α-quartz silicon dioxide (P3_221, #154), vacancy-sulfur pair (Vac_Si–S_O), charge +1, spin 1/2, about C1 symmetry, nucleus: O with 1 S at 1.59 Å and 1 Si at 1.66 Å, 1.59 Å from the atom with the most spin by r²SCAN on HSE06 geometries (remark: this charge is never the stable one) => e²qQ/h for ¹⁷O -8.75 MHz, atomic spin population (Voronoi partitioning) 0.060 electrons
cassiterite (stannic oxide), nitrogen-nitrogen pair (N_O–N_O), charge -1, spin 1/2, about Cs symmetry, nucleus: O with 3 Sn at 2.06 to 2.07 Å, 2.95 Å from the atom with the most spin, mean of 2 alike by r²SCAN on HSE06 geometries => e²qQ/h for ¹⁷O 6.26 MHz, atomic spin population (Voronoi partitioning) 0.013 electrons
beta-gallia (C2/m, #12), germanium-calcium pair (Ge_Ga–Ca_Ga), charge +1, spin 1/2, on the Ga site with 4 O at a mean 1.84 Å and the Ga site with 6 O at a mean 2.00 Å, about C1 symmetry, nucleus: O with 3 Ga at 1.84 to 1.96 Å, 2.81 Å from the atom with the most spin by r²SCAN on HSE06 geometries => e²qQ/h for ¹⁷O 3.55 MHz, atomic spin population (Voronoi partitioning) 0.090 electrons
monoclinic hafnium dioxide (P2_1/c, #14), tantalum-calcium pair (Ta_Hf–Ca_Hf), charge -2, spin 1/2, about C1 symmetry, nucleus: O with 1 Ta at 2.04 Å and 2 Hf at 2.06 to 2.12 Å, 2.04 Å from the atom with the most spin by DD-PBE0 on HSE06 geometries (remark: the sign means little, as η is near 1) => e²qQ/h for ¹⁷O -1.68 MHz
zirconium orthosilicate (I4_1/amd, #141), hydrogen-phosphorus pair (H_i–P_Si), charge -1, spin 1/2, about C1 symmetry, nucleus: O with 1 Si at 1.61 Å and 2 Zr at 2.19 to 2.23 Å, 2.23 Å from the atom with the most spin by r²SCAN on HSE06 geometries (remark: this charge is never the stable one; the sign means little, as η is near 1) => e²qQ/h for ¹⁷O -2.57 MHz
periclase (magnesia), vacancy-nitrogen pair (Vac_Mg–N_O), charge 0, spin 1/2, about Cs symmetry, nucleus: O with 1 N at 1.42 Å and 3 Mg at 1.99 to 2.29 Å, 1.42 Å from the atom with the most spin by r²SCAN on HSE06 geometries (remark: this charge is never the stable one) => e²qQ/h for ¹⁷O -13.0 MHz, atomic spin population (Voronoi partitioning) 0.197 electrons
alpha-aluminium oxide, yttrium-hafnium pair (Y_Al–Hf_Al), charge 0, spin 1/2, about C3 symmetry, nucleus: O with 3 Al at 1.84 to 1.98 Å and 1 Hf at 2.04 Å, 2.04 Å from the atom with the most spin, mean of 3 alike by r²SCAN on HSE06 geometries (remark: the sign means little, as η is near 1) => e²qQ/h for ¹⁷O 2.47 MHz
HZO (Pc, #7), yttrium-aluminum pair (Y_Zr–Al_Hf), polar orthorhombic phase, Hf and Zr in alternate (001) planes, charge -1, spin 1/2, about C1 symmetry, nucleus: O with 1 Al at 1.98 Å, 1 Hf at 2.05 Å and 1 Zr at 2.21 Å, 2.47 Å from the atom with the most spin by r²SCAN on HSE06 geometries (remark: this charge is never the stable one) => e²qQ/h for ¹⁷O -1.60 MHz, atomic spin population (Voronoi partitioning) 0.137 electrons
monoclinic zirconium oxide, tellurium substituting for oxygen, charge +1, spin 1/2, on the O site with 3 Zr at a mean 2.09 Å, about C1 symmetry, nucleus: O with 4 Zr at 2.18 to 2.30 Å and 1 O at 2.51 Å, 2.88 Å from the atom with the most spin by PBEsol on HSE06 geometries (remark: this charge is never the stable one; the sign means little, as η is near 1) => e²qQ/h for ¹⁷O -0.66 MHz